[GGA-PBEsol] AgCu2Al in Pmm2: bulk modulus B = 135 GPa
[GGA-PBEsol] Mo2TiSi3 in Amm2, +1.5% strain along [010], no Poisson relaxation: near-Fermi-level density of states (DOS, window half-width ≈ 0.2 eV) = 0.168 states/eV per atom, E(ε) − E(0) = 3.545 meV atom⁻¹, stress along the uniaxial loading direction (positive for tension) = 5.254 GPa